r²SCAN on r²SCAN+rVV10 geometries predicts that reacted SiH3(NiPr2) (split into C6H16NSi (on O) and H (on Si)) on dried amorphous SiO2, with strained, exposed Si and 1.4 free OH per nm² (coverage 0.69 per nm²) (remark: one small patch, and a learned potential made the glass; the surface is metastable, as it has a lower form; other products may be lower) has a ΔVL on adsorption with respect to the adsorbate-free substrate of -0.44 eV.